SSe5Sn2Ti (space group P3m1), uniaxial strain ε = +3% along [11-20]; HSE03; calculated band gap: 0.5 eV
SiO2 (space group Pccn), +2% biaxial strain in the (100) plane; HSE06@PBE; calculated band gap: 7.4 eV [measured: unstrained SiO2 (phase not stated): band gap 8.6 eV]
Sn2Ti (space group I4/mcm), lattice fixed to that of MnSn2; PBE; calculated band gap: 0.0 eV
zinc blende cadmium(II) sulfide (space group F-43m), P = 2 GPa; HSE06@PBE; calculated band gap: 2.1 eV [measured: CdS (sphalerite, F-43m) at ambient pressure: band gap 2.42 eV (298 K)]